an interstitial Sb in PSG, P/Si = 0.125 (charge 0, mean over cells) was studied in r2SCAN+rVV10 on r2SCAN geometries (remark: not checked against measurements; the glass is a bond-switching model; a lower path may be missing), where its migration barrier over 10 Å from the lowest-energy site equals 2.05 eV.